Simulation summary

the reaction of the OH⁻ anion with WO$_2$(OH)–OWO$_2$OH (model compound for WO$_3$) that cleaves the W–O linkage in water (2 extra explicit H2O, [etchant] = 1 M, hydrolysis pathway) was studied in LC-ωPBE-D3(BJ)/SMD//B3LYP-D4 (remark: this method missed its lab check; rough, as its top isn't a saddle; the metal has fewer neighbors than in many solids, so may react far more easily than its film; the metal may hold too few waters; ωB97M-V's barriers on metals are below measured ones; forms with a further bridge, which can be much lower, were left out), where its Gibbs energy barrier at 25 °C (largest rise from the reactants or any minimum reached first) equals 26.4 kJ/mol and its log10 of the Eyring rate per bond in s⁻¹ (25 °C, 1 mol/L of etchant) equals 8.2.

the reaction of the H$_2$F$_3$⁻ anion with Si(OSiH$_3$)(OH)$_2$–OH (model compound for SiO$_2$) that cleaves the Si–O linkage in water (3 additional explicit water molecules, 1 M etchant, associative mechanism) was studied in PBE0-D3(BJ)/SMD//B3LYP-D4 (remark: this method missed its lab check), where its Gibbs energy barrier at 25 °C (largest rise from the reactants or any minimum reached first) equals 53.9 kJ/mol and its log10 of the Eyring rate per bond in s⁻¹ (25 °C, 1 mol/L of etchant) equals 3.4.

Within r2SCAN-D4/SMD//B3LYP-D4, the reaction of the OH⁻ anion with GaF$_2$(H$_2$O)–NHGa(OH)$_2$(H$_2$O) (model compound for GaN) that cleaves the Ga–N linkage in water (3 extra explicit H2O, [etchant] = 1 M, hydrolysis pathway) (remark: this method missed its lab check; the metal has fewer neighbors than in many solids, so may react far more easily than its film; the metal may hold too few waters; ωB97M-V's barriers on metals are below measured ones; forms with a further bridge, which can be much lower, were left out) is found to have a Gibbs energy barrier at 25 °C (largest rise from the reactants or any minimum reached first) of 53.6 kJ/mol and a log10 of the Eyring rate per bond in s⁻¹ (25 °C, 1 mol/L of etchant) of 3.4.

Within LC-ωPBE-D3(BJ)/SMD//B3LYP-D4, the bond-cleaving attack of HF, accompanied by H$_3$PO$_4$, on the Si–N bond of the Si3N4 cluster model Si(NH$_2$)(OH)$_2$-NH$_2$ in water (3 more waters included explicitly, 1 mol dm⁻³ etchant with its components already associated, proceeds associatively) (remark: this method missed its lab check; ωB97M-V's Si-N barriers are far below those from measured etch rates) is found to have a Gibbs energy barrier at 25 °C (largest rise from the reactants or any minimum reached first) of 71.8 kJ/mol and a log10 of the Eyring rate per bond in s⁻¹ (25 °C, 1 mol/L of preassociated etchant) of 0.2.

Si-O bond cleavage in Si(OH)$_3$-OH by HF$_2$⁻ in aqueous solution (4 additional explicit water molecules, 1 M etchant, associative mechanism) was studied in LC-ωPBE-D3(BJ)/SMD//B3LYP-D4 (remark: this method missed its lab check), where its Gibbs energy barrier at 25 °C (largest rise from the reactants or any minimum reached first) equals 55.1 kJ/mol and its log10 of the Eyring rate per bond in s⁻¹ (25 °C, 1 mol/L of etchant) equals 3.1.

Si–H bond scission by F⁻(aq) in the silicon model cluster Si(SiH$_3$)$_3$–H (4 additional explicit water molecules, 1 M etchant, associative mechanism) was studied in DLPNO-CCSD(T)/CBS//B3LYP-D4 plus ωB97M-V/SMD solvation (remark: this method missed its lab check), where its Gibbs energy barrier at 25 °C (largest rise from the reactants or any minimum reached first) equals 131.4 kJ/mol and its log10 of the Eyring rate per bond in s⁻¹ (25 °C, 1 mol/L of etchant) equals -10.2.

the wet-etch step in which HF in water breaks the Sc-O bond of the Sc$_2$O$_3$ cluster model ScF$_2$(H$_2$O)-OSc(OH)$_2$(H$_2$O) (3 additional explicit water molecules, 1 M etchant, pathway in which the metal first binds the incoming group) was studied in r2SCAN-D4/SMD//B3LYP-D4 (remark: this method missed its lab check; the metal has fewer neighbors than in many solids, so may react far more easily than its film; the metal may hold too few waters; ωB97M-V's barriers on metals are below measured ones; forms with a further bridge, which can be much lower, were left out), where its Gibbs energy barrier at 25 °C (largest rise from the reactants or any minimum reached first) equals 37.8 kJ/mol and its log10 of the Eyring rate per bond in s⁻¹ (25 °C, 1 mol/L of etchant) equals 6.2.

Within ωB97M-V/C-PCM//B3LYP-D4, the aqueous oxidation of the Si-Sb bond of SiH2(OH)-SbH2 (a cluster model of antimony-doped silicon) by peracetic acid with HF (3 additional explicit solvent waters, etchant standard state 1 mol/L, etchant pieces together from the start, non-lowest alternative, multistep oxidation) (remark: this method missed its lab check; rough, as a constrained structure stands in for a saddle) is found to have a Gibbs energy barrier at 25 °C (largest rise from the reactants or any minimum reached first) of 90.7 kJ/mol.

H$_3$PO$_4$-aided aqueous hydrolysis of Si-O in Si(CH$_2$CH$_2$CF$_3$)(OH)$_2$-OSiH$_3$, a cluster model of a low-κ film or a silane monolayer (3 additional explicit water molecules, 1 M etchant, associative mechanism) was studied in ωB97M-V/C-PCM//B3LYP-D4 (remark: this method missed its lab check), where its Gibbs energy barrier at 25 °C (largest rise from the reactants or any minimum reached first) equals 103.9 kJ/mol and its log10 of the Eyring rate per bond in s⁻¹ (25 °C, 1 mol/L of etchant) equals -5.4.

the aqueous cleavage of the Si-H bond of SiH(NH2)2-H (a cluster model of hydrogen-rich nitride or polysilazane) by OH⁻ (3 further explicit waters, etchant at 1 mol/L, an alternative to the lowest path found, associative path) was studied in ωB97M-V/C-PCM//B3LYP-D4 (remark: this method missed its lab check), where its Gibbs energy barrier at 25 °C (largest rise from the reactants or any minimum reached first) equals 67.2 kJ/mol.

Within ωB97M-V/SMD//B3LYP-D4, the aqueous-phase HCl attack that cleaves the In–O bond of the In-silicate model cluster In(OH)$_2$(H$_2$O)-OSi(OH)$_3$ (3 additional explicit water molecules, 1 M preassociated etchant, incoming ligand binds to the metal first) (remark: this method missed its lab check; the metal has fewer neighbors than in many solids, so may react far more easily than its film; the metal may hold too few waters; ωB97M-V's barriers on metals are below measured ones; forms with a further bridge, which can be much lower, were left out) is found to have a Gibbs energy barrier at 25 °C (largest rise from the reactants or any minimum reached first) of 31.5 kJ/mol and a log10 of the Eyring rate per bond in s⁻¹ (25 °C, 1 mol/L of preassociated etchant) of 7.3.

neutral Ge–O bond hydrolysis in Ge(OH)$_3$–OGe(OH)$_3$ (GeO$_2$ cluster model) in water (no added explicit water, 1 mol L⁻¹ etchant, alternative associative mechanism to the lowest-lying path found) was studied in ωB97M-V/C-PCM//B3LYP-D4 (remark: this method missed its lab check), where its Gibbs energy barrier at 25 °C (largest rise from the reactants or any minimum reached first) equals 108.5 kJ/mol.

Within ωB97M-V/C-PCM//B3LYP-D4, the reaction of the OH⁻ anion with In(OH)$_2$(H$_2$O)–PH$_2$ (model compound for InP) that cleaves the In–P linkage in water (2 extra explicit H2O, [etchant] = 1 M, hydrolysis pathway) (remark: this method missed its lab check; the metal has fewer neighbors than in many solids, so may react far more easily than its film; the metal may hold too few waters; ωB97M-V's barriers on metals are below measured ones) is found to have a Gibbs energy barrier at 25 °C (largest rise from the reactants or any minimum reached first) of 108.7 kJ/mol and a log10 of the Eyring rate per bond in s⁻¹ (25 °C, 1 mol/L of etchant) of -6.3.

Within ωB97M-V/C-PCM//B3LYP-D4, the breaking in water of the molybdenum–oxygen bond of MoO$_2$(OH)-OMoO$_2$OH, a cluster mimicking MoO$_3$, by NH$_2$OH binding through its own oxygen (3 addl. explicit H2O, 1 M etchant, alt. path (not lowest found), ligand association at the metal first) (remark: this method missed its lab check; the metal has fewer neighbors than in many solids, so may react far more easily than its film; the metal may hold too few waters; ωB97M-V's barriers on metals are below measured ones; forms with a further bridge, which can be much lower, were left out) is found to have a Gibbs energy barrier at 25 °C (largest rise from the reactants or any minimum reached first) of 50.6 kJ/mol.

the aqueous cleavage of the Sn-O bond of Sn(OH)3-OGa(OH)2(H2O) (a cluster model of an oxide of In, Ga, Zn or Sn, such as IGZO or ITO) by acid hydrolysis with H3O⁺ (3 extra explicit H2O, [etchant] = 1 M, hydrolysis pathway) was studied in PBE0-D3(BJ)/SMD//B3LYP-D4 (remark: this method missed its lab check; the metal has fewer neighbors than in many solids, so may react far more easily than its film; the metal may hold too few waters; ωB97M-V's barriers on metals are below measured ones; forms with a further bridge, which can be much lower, were left out), where its Gibbs energy barrier at 25 °C (largest rise from the reactants or any minimum reached first) equals 44.7 kJ/mol and its log10 of the Eyring rate per bond in s⁻¹ (25 °C, 1 mol/L of etchant) equals 5.0.

Within r2SCAN-D4/SMD//B3LYP-D4, the aqueous oxidation of the Si-H bond of Si(GeH3)3-H (a cluster model of SiGe) by H2O2 with F⁻ (3 further explicit waters, etchant at 1 mol/L, its parts already together, an alternative to the lowest path found, multistep oxidation) (remark: this method missed its lab check) is found to have a Gibbs energy barrier at 25 °C (largest rise from the reactants or any minimum reached first) of 83.4 kJ/mol.